First-principles data

## LaZnIn (space group P31m), Al substituting for Zn (next to 3 In and 6 La), 1 in 9
DFT (r2SCAN) results
substitution energy E_sub: -0.04 eV